DFT results

In2MoO6 (P42/mnm) by r²SCAN → mean on site force constant (In) 252 N/m, mean on site force constant (Mo) 472 N/m, mean on site force constant (O) 201 N/m
NaLi3(NH2)4 (I-4) by r²SCAN (remark: without LO-TO splitting) → top optical phonon 3488 cm-1
SbSe (Imm2) by r2SCAN + spin-orbit coupling (remark: The undoped crystal's own electrons and holes change the coefficient by 10 μV/K or more up to 10²⁰ per cm³ at 300 K, up to 10²⁰ at 600 K and up to 10²⁰ at 900 K, and the second set's often at heavier doping and lower temperature too. Those values, of which some even have their sign reversed, hang on the overlap, and on giving electrons and holes the same relaxation time. r2SCAN can close a real gap. HSE06 gives these bands a gap of 0.02 eV) → undoped Seebeck coefficient (c, 300 K) 28 μV/K, undoped Seebeck coefficient (c, 600 K) 8 μV/K, undoped Seebeck coefficient (c, 900 K) -7 μV/K
Cr2GaC (P63/mmc) by r²SCAN → mean on site force constant (Cr) 232 N/m, mean on site force constant (Ga) 93 N/m, mean on site force constant (C) 284 N/m
mackinawite (FeS) (P4/nmm), at 300 K by r2SCAN+rVV10 → median free path (heat carriers) 41 nm, median speed (heat carriers) 2.7 km/s, median lifetime (heat carriers) 15 ps
2H-SnS2 (P-3m1), hole-type charge carriers by r2SCAN + spin-orbit coupling → Seebeck coefficient at 300 K (doping 1e+18 per cm³) 674 μV/K, Seebeck coefficient at 300 K (doping 1e+19 per cm³) 476 μV/K, Seebeck coefficient at 300 K (doping 1e+20 per cm³) 279 μV/K, Seebeck coefficient at 300 K (doping 1e+21 per cm³) 105 μV/K
chalcopyrite AgGaS2 (I-42d) by r²SCAN (remark: signs depend on the cell's orientation) → second-harmonic coefficient (d14) 15.4 pm/V
Cd2TeSe (P-4m2) by r2SCAN+rVV10 → mean phonon frequency (Cd) 97 cm-1, mean phonon frequency (Te) 111 cm-1, mean phonon frequency (Se) 142 cm-1